ordered Hf₀.₅Zr₀.₅O₂ [#65], phosphorus dopant on an oxygen site, on the 4g site with 1 Hf + 2 Zr neighbours at a mean 2.10 Å; DD-RSH-CAM; distance from the P atom to its nearest neighbour, O (charge +7): 1.53 Å; displacement of the P atom from the lattice site (charge +7): 1.85 Å